Simulation summary

formula  system  functional  remark  result
amorphous In-Ga-Zn oxide (In:Ga:Zn = 1:3:2)  O atom (bonded to 1 In and 2 Ga; 2.67 Å from the defect) at interstitial H (charge +1; as a hydroxyl; nearest metals Ga at 2.5 Å, Ga at 2.6 Å, In at 2.9 Å, In at 3.3 Å and Zn at 3.5 Å)  DFT (r2SCAN)  such values missed their lab check; a learned potential made the glass  ¹⁷O quadrupole coupling constant (C_Q) 4.02 MHz; asymmetry parameter η of the electric field gradient tensor 0.56
a-InGaZnO (In:Ga:Zn = 3:1:2)  O atom (bonded to 1 In, 1 Ga and 1 Zn; to 2 In, 1 Ga and 1 Zn without the defect; 3.43 Å from the defect) at interstitial H (charge -1; as a hydroxyl; nearest metals Zn at 2.3 Å, In at 2.4 Å, In at 2.7 Å, In at 2.8 Å and In at 3.0 Å)  HSE06 on r²SCAN geometries  such values missed their lab check; a learned potential made the glass; metals trap two of the electrons, and in HSE06 such forms are almost never as stable as charge +1; includes a lasting rearrangement of the glass  ¹⁷O quadrupole coupling constant (C_Q) 3.54 MHz